DFT results

zirconium aluminum nitride Zr3AlN in Cmcm / r²SCAN / ΔE_f -1.09 eV/atom
potassium hafnium iodide K2HfI6 in I4/m / HSE / calculated band gap E_g 3.07 eV
strontium nickel hydride Sr2NiH4 in C2/c / r²SCAN / ρ_calc 3.73 g/cm³ / decomposition energy ΔE_d (compound minus competing phases) 31 meV per atom / energy of cohesion 3.05 eV/atom
iron oxide Fe5O8 in C2/m / r²SCAN / maximum magnetic moment on an individual atom 3.71 Bohr magnetons / net magnetization 0.34 T / magnetic energy difference ΔE = E_other − E_FM (lowest-energy other order) -394 meV per magnetic atom